[r2SCAN] Ti on Si's site near the interface of pseudomorphic Si0.75Ge0.25 on Si(001), 2.1 Å into the Si0.75Ge0.25 from interface 1, at a site bonded to 4 Si (remark: one site in one model; shallow levels aren't counted): stable charge state at the VBM of Si₀.₇₅Ge₀.₂₅ = 0.00 e, stable charge state at the CBM of Si₀.₇₅Ge₀.₂₅ = -1 e
[HSE06] SiO₂ on Si₀.₇₅Ge₀.₂₅(001) pseudomorphic to Si, Si dangling bond (backed by two Si and one Ge, a centre of the Pb family) with added S near the interface, in the Si₀.₇₅Ge₀.₂₅, 0.9 Å away from interface 1 (remark: one site in one model; shallow levels aren't counted; a lower structure may be missing; the passivant also bonds to other atoms; the defect moves or rebonds away from this site): stable charge state at the VBM of Si₀.₇₅Ge₀.₂₅ = 1 e, stable charge state at the CBM of Si₀.₇₅Ge₀.₂₅ = -1 e